Simulation summary

ScMgLa2 (Pmm2)
functional: HSEsol
volume: 29 Å3/atom

GaB₂P₂Sb (P3m1)
functional: PBEsol+D3(BJ)
volume: 16 Å3/atom

ThNa₂Br₆ (P-31m)
functional: rVV10
volume: 33 Å3/atom

Cu₂Sc₃ (I4/mmm), 4 GPa
functional: DFT-PBEsol
theoretical energy gap: 0.0 eV

GaTi₃C (Cmcm), -2.4% uniaxial strain parallel to [001]
functional: DFT-PBEsol
volume: 14 Å3/atom

SnCo₃CaGe (P-6m2)
functional: PET-OMat-S (machine-learned potential)
lowest zone-center optical phonon frequency (negative if imaginary): 41.34 cm^-1

Ta₂Hf₂CN (Cmmm)
functional: DFT-PBEsol
volume: 14 Å3/atom

Bi₂O₂Te (I4/mmm), under biaxial strain of -0.8% in the (110) plane
functional: hybrid DFT (HSE06)
theoretical energy gap: 0.3 eV

Cu₂ThK₂S₄ (C2/m), (100) in-plane biaxial strain of +1.5%, no out-of-plane cell relaxation
functional: DFT-PBEsol
remark: without LO-TO splitting
maximum zone-center phonon frequency (no LO-TO splitting): 306 cm^-1

AgGa4AlS8 (P-42m), on the lattice of AgGa4AlSe8
functional: DFT-PBEsol
lowest zone-center optical phonon frequency (negative if imaginary): 47.14 cm^-1

TaZrSi (Imma)
functional: PET-OMAD-S (machine-learned potential)
volume: 18 Å3/atom

Ag₄Mg₂Sr (I4/mmm)
functional: DFT (LDA)
ΔE_f: -0.3 eV atom⁻¹

Fe3Ge (Pm-3m), +0.8% biaxial strain in the (001) plane
functional: LAK
magnetic moment: 2.0 μ_B/atom
observed: unstrained Fe3Ge (cubic, Pm-3m): saturation moment per atom = 1.65 μB

AlLiCs₂Cl₆ (Fm-3m)
functional: G0W0+BSE
refractive index at 589 nm including excitonic effects: 1.778

InGa3N4 (P-4m2), +2.25% uniaxial strain along [100], other dimensions held
functional: PET-OMat-S+D3(BJ) (machine-learned potential)
energy difference ΔE with respect to the unstrained lattice: 5.813 meV per atom
tension-positive uniaxial stress: 6.467 GPa

Rb3KN4F2 (Cm)
functional: PET-MAD-S 1.6 (machine-learned potential)
ΔE_f: -1.3 eV atom⁻¹